Computed values

4H-Ge, +3.6% biaxial strain parallel to (11-20), zero out-of-plane strain by GFN1-xTB (tight binding) → frequency of the lowest Γ-point optical mode (negative values denote imaginary frequencies) 43.26 cm⁻¹
epsilon-In2S3, (10-10) in-plane biaxial strain of +1% by r2SCAN meta-GGA → frequency of the lowest Γ-point optical mode (negative values denote imaginary frequencies) 63.69 cm⁻¹
La3Bi2Se [Immm, orthorhombic] by DFT (PBEsol) → frequency of the lowest Γ-point optical mode (negative values denote imaginary frequencies) 49.44 cm⁻¹
MgYCo4 [F-43m, cubic] by r2SCAN meta-GGA → frequency of the lowest Γ-point optical mode (negative values denote imaginary frequencies) 134.8 cm⁻¹